I41/a SrMoO4(001) on Pnma GdScO3(100) was studied in r2SCAN+rVV10 with HSE06 band edges (remark: 4f levels left out), where its valence offset (film less substrate) equals -1.47 eV and its conduction offset (film less substrate) equals -2.57 eV.